DFT results

bare Co(0001), surface Co atom (bonded to 9 Co, and to I of the adsorbate; level with the adsorbate-free surface's top heavy atom; one of 3 alike) beside reacted HI (split into I (on Co) and H (on Co)), coverage 1.19 per nm² / r2SCAN on r2SCAN+rVV10 geometries (remark: other products may be lower) / ground-state q_Bader(Co) 0.04 e / Bader charge of Co with the core hole (hole charge included) -0.07 e / ground-state spin moment on the cobalt atom 1.80 Bohr magnetons / local spin moment of Co in the presence of the core hole 0.50 Bohr magnetons